Computed values

At the r2SCAN+rVV10 level, a freestanding (101)-oriented rutile TiO2 (P42/mnm) film 6 cation layers thick (εxx = εyy = -2%, clean slab) (remark: not checked against measurements; these methods wrongly put other TiO2 phases below rutile) shows an energy relative to the bulk rutile (P42/mnm) phase without strain of 405.2 meV per cation and an energy of the equally strained crystal that it was cut from relative to the bulk rutile (P42/mnm) phase without strain of 31.9 meV per cation.